{"compound": "reaction MoO2Br2* + SiCl3* → MoO2Br* + SiBrCl3* on Si-terminated hexagonal MoSi2(10-11)", "method": "rev-vdW-DF2", "remark": "the surface itself rearranges; a lower path, on which other bonds change too, may exist; further bonds break past the saddle", "length of the breaking Mo-Br bond in the transition state [angstrom]": 2.69, "r(Br···Si) of the newly forming bond in the transition structure [angstrom]": 2.74, "rigid-slab imaginary frequency at the first-order saddle point, given as a positive number [1/cm]": 88, "net Bader charge of the adsorbate at the transition state [e]": -2.46, "ZPE(TS) − ZPE(reactant state) [eV]": -0.02}
{"compound": "germanium-doped Hf0.5Zr0.5O2, antipolar orthorhombic phase (Pbca), dopant concentration 6.25% of cation sites", "system": "lattice-matched to the polar phase's (001) plane under +2% biaxial strain, own minimum-energy orientation, cation disorder from a single Hf15Zr15Ge2O64 SQS", "method": "r2SCAN+rVV10", "volume/cation [Å³]": 33.82, "in-plane film stress, averaged over the two in-plane directions (tensile > 0) [GPa]": 9.0}
{"compound": "Mo(110) with a (2×1) overlayer of 0.5 ML O in threefold hollow sites", "system": "reaction H2 → H* + H* (on the surface's metal atoms), slab cell with a surface area of 1.12 nm²", "method": "r2SCAN+rVV10", "H-H distance at the transition state, for a bond that the reaction breaks [angstrom]": 1.01, "lower bound on the magnitude of the imaginary vibrational frequency at the transition state [1/cm]": 593, "ZPE correction to E_TS (reference: separated reactants) [eV]": 0.04}
{"compound": "alpha-quartz SiO2", "space_group": "P3221", "system": "C on O's site next to interstitial H, charge 0, spin 1/2, about C1 symmetry, nucleus: O with 2 Si at 1.61 to 1.62 Å, 2.8 Å from the atom with the most spin", "method": "HSE06 hybrid DFT", "principal component of A(¹⁷O) with the smallest absolute value [MHz]": -3.83, "¹⁷O A-tensor eigenvalue of intermediate magnitude [MHz]": -3.99, "oxygen-17 hyperfine interaction tensor eigenvalue farthest from zero [MHz]": -12.0, "core spin-polarisation contribution to A_iso(¹⁷O) [MHz]": 1.91}
{"compound": "TiSi", "space_group": "Pnma", "system": "N_i diffusion, at the highest-energy saddle point for 3D diffusion, N coordinated by 1 Si and 3 Ti", "method": "r2SCAN meta-GGA", "shortest N-Si interatomic distance [angstrom]": 1.70, "shortest N-Ti interatomic distance [angstrom]": 1.87, "distance between the N atom and the closest Si site of the perfect lattice [angstrom]": 1.31, "N jump distance [angstrom]": 1.94}
{"compound": "aqueous cleavage of the Si-O bond of Si(OH)2-O in the ring Si(OH)2O(SiH2O) (a cluster model of strained SiO2) by water (helped by H3PO4)", "system": "associative pathway, 3 additional explicit waters, etchant concentration 1 mol/L", "method": "LC-ωPBE-D3(BJ)/SMD//B3LYP-D4", "remark": "this method missed its lab check; the change with temperature is unreliable", "log10(k_Eyring/s⁻¹) per bond at 80 °C with 1 mol/L etchant": 5.7, "log10(k_Eyring/s⁻¹) per bond at 160 °C with 1 mol/L etchant": 5.1}
{"compound": "clean (110) surface of InP", "system": "reaction SiH4(g) → SiH3* + H* (dissociative adsorption; SiH3 goes to the P atom and H to the In atom) at two bonded surface atoms (bare In and bare P), lateral cell size 1.47 nm²", "method": "r2SCAN+rVV10", "remark": "charges from the smooth valence density", "transition-state Bader charge of the reacting phosphorus atom [e]": -0.97, "transition-state Bader charge of the reacting indium atom [e]": 0.93, "transition-state Bader charge of the reacting silicon atom [e]": 2.44, "transition-state Bader charge of the reacting hydrogen atom [e]": -0.57}
{"compound": "single gas-phase pair of neutral H and Pd atoms", "system": "μ < 0 if Pd is δ−, lowest-energy electronic solution found", "method": "scalar-relativistic r2SCAN", "dipole moment at a separation of 0.05 Å [D]": 0.31, "dipole moment at a separation of 0.07 Å [D]": 0.31, "dipole moment at a separation of 0.1 Å [D]": 0.36, "dipole moment at a separation of 0.125 Å [D]": 0.40, "dipole moment at a separation of 0.15 Å [D]": 0.42, "dipole moment at a separation of 0.2 Å [D]": 0.43}
{"compound": "pristine Mo(110) compared to a-SiO2 with a surface OH density of 4.1 per nm²", "system": "initial uptake of MoO2Cl2 after the inhibitor butanoic acid (100 Pa; a layer with a one-molecule gap in each cell wherever it stays), under 10 Pa of precursor", "method": "transition-state theory on rev-vdW-DF2//r2SCAN+rVV10 (no better than guessing on published processes)", "remark": "this method missed its lab check on sticking probabilities; first steps on ideal surfaces, not a film's selectivity; one patch of a glass that a learned potential made; the slab has a lower form; this approach missed its lab check on selectivity; uptake on SiO2 may be too low", "log10 of the uptake selectivity for Mo(110) over SiO2 (ratio of rates) at 250 °C": 3.6}
{"compound": "the reaction CH3CCHCCH2* → CH3CCHCCH* + H* on Co/Si-terminated CoSi(100)", "method": "rev-vdW-DF2", "length of the breaking C-H bond in the transition state [angstrom]": 1.61, "rigid-slab imaginary frequency at the first-order saddle point, given as a positive number [1/cm]": 808, "net Bader charge of the adsorbate at the transition state [e]": -1.95, "ZPE(TS) − ZPE(reactant state) [eV]": -0.11}
{"compound": "oxidative attack of peracetic acid on the Ge–Si bond of GeH(GeH3)2–SiH3 (a cluster mimicking SiGe) in aqueous medium", "system": "extra explicit H2O: 3, etchant: 1 mol/L, mechanism: one-step oxidation", "method": "B3LYP-D4/C-PCM", "remark": "this method missed its lab check; ωB97M-V's barriers for Ge and SiGe are far above those from measured etch rates", "Gibbs free energy rise ΔG (25 °C, between the two barrier-defining points of ωB97M-V) [kJ mol⁻¹]": 104.0}
{"compound": "oxidative attack of peracetic acid on the Si–Ge bond of SiH(GeH3)(OH)–GeH3 (a cluster mimicking SiGe) in aqueous medium", "system": "with 3 extra water molecules treated explicitly, 1 mol L⁻¹ etchant, oxidation via a multistep mechanism", "method": "LC-ωPBE-D3(BJ)/SMD//B3LYP-D4", "remark": "this method missed its lab check; the change with temperature is unreliable; ωB97M-V's barriers for Ge and SiGe are far above those from measured etch rates", "log10(k_Eyring/s⁻¹) per bond at 80 °C with 1 mol/L etchant": -3.0}
{"compound": "4H-SiC(0001), with one H on each top Si atom", "system": "O atom (in OH; bonded to H, and to Si of the surface; donating an H bond to O) of reacted H2O2 (split into OH (with H from the slab, on Si) and H2O (with no bond to the surface)), coverage 1.02 per nm²", "method": "r2SCAN ΔSCF on r2SCAN+rVV10 geometries", "remark": "other products may be lower", "binding energy E_b of the oxygen 1s level with respect to the vacuum level of the surface without adsorbates (calibrated to one measured line) [eV]": 536.60}
{"compound": "Hf(C6H4O2)(OH)4²⁻ (aq)", "system": "octahedral, singlet, ligand bound by 2 phenolic O; ligand, in any protonation state: catecholate", "method": "ωB97M-V/SMD//B3LYP-D4 with no outer waters", "intrinsic atomic orbital partial charge on hafnium [e]": 1.65, "intrinsic atomic orbital charge on the catecholate ligand [e]": -1.34, "mean IAO partial charge on the OH ligands [e]": -0.58, "most positive IAO partial charge among the hydrogen atoms [e]": 0.379}
{"compound": "reaction Ru(EtCp)2(g) + 7 N2H4(g) → Ru(s) + 14 HCN(g) + 16 H2(g)", "method": "ωB97M-V with measured sublimation enthalpies", "remark": "this method missed its lab check", "ΔH_r at 298 K [eV]": 12.86}
{"compound": "clean Si(001)-2×1", "system": "band of the antisymmetric Si-H stretch of SiH3 bonded to Si (one mode per cell) at the reacting site after the step Si2H6(g) → Si2H5* + H* (at the two atoms of one dimer (bare Si and bare C)), 2.4 nm² cell", "method": "DFT (PBEsol)", "remark": "the product may have lower forms", "d_avg of the bonds involved in the stretching mode [angstrom]": 1.502}
{"compound": "Al3Zr", "space_group": "I4/mmm", "system": "vacancy-mediated Al self-diffusion jump, initial site Al 4c, final site Al 4e, hop distance 2.95 Å, jump vector [0, -0.5, -0.13] in crystal coordinates, Strukturbericht D0_23", "method": "LAK + a wind-force scattering model", "remark": "the same calculation in r2SCAN missed its lab check; the scattering model may not suit this case; its sign is often wrong in transition metals", "K (= Z*_w·ρ, j ∥ jump direction, negative along the electron flow) [μΩ·cm]": -85}
{"compound": "β-Si3N4(0001) with 6.0 NH2/nm² and 6.0 NH/nm²", "system": "band of the antisymmetric N-H stretch of hydrogen-bonded NH2 bonded to Hf and Si (one mode per cell) at the reacting site after the step N-H* + Hf(OMe)4 → N-Hf(OMe)3* + MeOH, A_cell = 1.5 nm²", "method": "rev-vdW-DF2", "remark": "not checked against measurements; the product may have lower forms", "IR intensity per cell with the field normal to the surface [km/mol]": 19}
{"compound": "niobium interstitial in amorphous Ru50Ta50", "system": "geometry-optimized from the largest cavities, site average", "method": "r2SCAN meta-GGA", "remark": "a learned potential made the glass", "q_Bader(Nb) at the lowest-barrier saddle point [e]": 0.79, "volume assigned to niobium by Bader partitioning at the transition state of the lowest-activation-energy hop [Å³]": 14.4, "m_Nb at the transition state (TS) of the lowest-barrier hop [μB]": 0.0, "shortest interatomic distance to Nb at the saddle point of the minimum-barrier jump [angstrom]": 2.43}
{"compound": "gaseous Fe(CO)3(PH3)⁻", "system": "doublet, anion of: tricarbonyl(phosphine)iron", "method": "ωB97X-D3(BJ)", "energy of zero-point vibrations [eV]": 1.413}
{"compound": "single gas-phase pair of neutral Ru and Tl atoms", "system": "lowest state identified, atoms colliding head-on, vs. initial relative kinetic energy", "method": "scalar-relativistic ωB97M-V", "remark": "not checked against measurements", "distance of closest approach at 300 eV [angstrom]": 0.991, "distance of closest approach at 1000 eV [angstrom]": 0.747, "distance of closest approach at 3000 eV [angstrom]": 0.548}
{"compound": "amorphous Ta2O5 with 4.7 OH per 100 Å² of surface", "system": "reaction O-H* + Mo(NtBu)2(NMe2)2 → O-Mo(NtBu)2(NMe2)* + HNMe2 (Mo(NtBu)2(NMe2)2 = bis(tert-butylimido)bis(dimethylamido)molybdenum), surface cell area 1.27 nm², p = 10 Pa", "method": "transition-state theory on ωB97M-V//r2SCAN+rVV10", "remark": "r2SCAN+rVV10 missed its lab check on sticking probabilities; a lower, reacted state exists; an upper limit; crowded by its periodic images; no saddle was found; one patch of a glass that a learned potential made; the slab has a lower form", "log10 of the net turnover frequency in s⁻¹ at 150 °C, neglecting competing reactions": 4.2, "log10 of the net turnover frequency in s⁻¹ at 250 °C, neglecting competing reactions": 4.1, "log10 of the net turnover frequency in s⁻¹ at 350 °C, neglecting competing reactions": 4.1, "log10 of the net turnover frequency in s⁻¹ at 450 °C, neglecting competing reactions": 4.0}
{"compound": "pristine AlN (10-10) facet", "system": "C atom (in CH3; bonded to 3 H, and to Al of the surface; one of 2 alike) of reacted GaMe3 (split into CH3Ga (on Al and N) and 2 × CH3 (on Al)), surface coverage 1.08 nm⁻²", "method": "r2SCAN ΔSCF on r2SCAN+rVV10 geometries", "remark": "not checked against measurements; other products may be lower", "C 1s core-level shift relative to C bonded to 3 H and Ga in gas-phase GaMe3 [eV]": -1.78, "initial-state part of the C 1s shift (relative to C bonded to 3 H and Ga in gaseous GaMe3) [eV]": -0.52, "final-state (screening) part of the C 1s shift (relative to C bonded to 3 H and Ga in gaseous GaMe3) [eV]": -1.26}
{"compound": "gas-phase reaction Al(N(CH3)2)2F → AlH(N(CH3)2)F + CH3NCH2", "method": "transition-state theory on ωB97M(2)//PBE0-D3(BJ) with Lindemann falloff", "remark": "the same calculation in ωB97M-V missed its lab check on main-group rates", "common logarithm of the gas-phase rate coefficient in s⁻¹ at 300 °C, N2 pressure 100 Pa": -2.9}
{"compound": "glassy In2O3", "system": "O atom (neighbours In at 2.10 Å (which has 5 O), In at 2.17 Å (5 O), In at 2.27 Å (5 O), In at 2.39 Å (6 O); 2.72 Å from the defect) at an O vacancy (charge 0; the missing O was bonded to 4 In; nearest metals In at 2.0 Å, In at 2.0 Å, In at 2.4 Å, In at 2.7 Å and In at 4.0 Å)", "method": "HSE06 on r2SCAN geometries", "remark": "such values missed their lab check; a learned potential made the glass; it may ionize in a larger cell", "¹⁷O NMR quadrupolar coupling parameter C_Q [MHz]": 3.30, "quadrupolar asymmetry": 0.42}
{"compound": "aqueous deprotonation step [VF5(OH)]⁻ → [VOF5]²⁻ + H⁺", "method": "ωB97M-V/C-PCM//B3LYP-D4 with no outer waters and a literature proton hydration energy", "remark": "the same calculation in ωB97M-V/SMD missed its lab check", "acidity constant pK_a at 25 °C": -10.4}
{"compound": "fivefold-coordinated site on ScF3(100)", "system": "reaction Sc* + F* + Zn(C2H5)2(g) → Sc(C2H5)* + ZnF(C2H5)(g) at a top Sc atom (originally bonded to 5 F), A = 1.62 nm² per surface cell", "method": "rev-vdW-DF2//r2SCAN+rVV10", "remark": "not checked against measurements", "ΔE_rxn for the ligand-uptake step [eV]": 1.68}
{"compound": "RhO(acac)* → Rh(acac)* + O* on the Rh(111) surface", "system": "acac: acetylacetonate", "method": "RPBE//rev-vdW-DF2", "activation energy (E_a) relative to the adsorbed reactant state [eV]": 0.49}
{"compound": "single gas-phase pair of neutral Y and Cd atoms", "system": "different orbitals for different spins, lowest state found", "method": "scalar-relativistic LDA", "remark": "unlike r2SCAN's", "N_α − N_β at R = 0.4 Å": 1, "N_α − N_β at R = 0.8 Å": 1, "N_α − N_β at R = 0.9 Å": 1, "N_α − N_β at R = 2.6 Å": 1}
{"compound": "amorphous oxide of Ga and Zn in the atomic ratio 5:1", "system": "O atom (bonded to 4 Ga; 3.58 Å from the defect) at an O vacancy holding one H (charge -1; as H on metal; the missing O was bonded to 2 Ga and 1 Zn; nearest metals Ga at 1.2 Å, Ga at 1.8 Å, Zn at 2.5 Å, Ga at 3.3 Å and Ga at 3.3 Å)", "method": "LAK on r2SCAN geometries", "remark": "such values missed their lab check; a learned potential made the glass; metals trap two of the electrons, and in HSE06 such forms are almost never as stable as charge +1; the sign means little, as η is near 1", "¹⁷O NMR quadrupolar coupling parameter C_Q [MHz]": 1.28}
{"compound": "ethylenediamine-mediated hydrolysis of the Si–O linkage in the SiO2 model compound Si(OH)2F-OSiH3 under aqueous conditions", "system": "associative pathway, 3 additional explicit waters, etchant concentration 1 mol/L", "method": "ωB97M-V/SMD//B3LYP-D4", "remark": "this method missed its lab check", "Gibbs free energy of activation ΔG‡ at 25 °C for the greatest climb from the reactants or any previously reached minimum [kJ mol⁻¹]": 41.4, "log10(k_Eyring/s⁻¹) per bond at 25 °C with 1 mol/L etchant": 5.5, "log_10 of the second-order transition-state theory rate constant per bond in M⁻¹ s⁻¹ (25 °C, dilute limit)": 6.8}
{"compound": "RhSi", "space_group": "P2_13", "system": "freestanding 1.08 nm thick membrane with (111) surface orientation, made, thickness: 16 atomic layers, surfaces: nonequivalent, top termination: Rh, cut 0.81 Å above the next Si layer, temperature: 300 K, current direction: [1-21]", "method": "PBEsol on rescaled r2SCAN geometries", "remark": "not checked against measurements", "width-normalized ballistic conductance [G₀/nm]": 2.88, "ballistic Landauer conductance per cross-sectional area G/A [×10¹⁵ S/m²]": 0.207, "ballistic conductance per unit area relative to bulk": 2.04, "conductivity relative to bulk at the same constant relaxation time": 0.966}